Computed values

r²SCAN, from the optical spectrum run on B2 ZnNi finished: plasma energy of the free electrons = 6.43 eV
r²SCAN, from the optical spectrum run on InMg2Li2 [R-3m], wavelength: 300, thickness: 10 finished: plasma energy of the free electrons = 5.53 eV
PBEsol, from the optical spectrum run on titanium(III) oxide [P-4m2], wavelength: 633, thickness: 10 finished: plasma energy of the free electrons = 2.61 eV
r²SCAN+rVV10, from the optical spectrum run on LuBr2 [P-3m1] finished: plasma energy of the free electrons = 3.95 eV
r²SCAN, from the optical spectrum run on ZnCa [Pm-3m], wavelength: 633, thickness: 10 finished: plasma energy of the free electrons = 6.39 eV
r²SCAN, from the optical spectrum run on barium digermanide [P-3m1] finished: plasma energy of the free electrons = 1.62 eV
r²SCAN, from the optical spectrum run on Rh4SiP [P4/mmm] finished: plasma energy of the free electrons = 7.24 eV
r²SCAN, from the optical spectrum run on SnCd6Sc2C [R3m] finished: plasma energy of the free electrons = 4.31 eV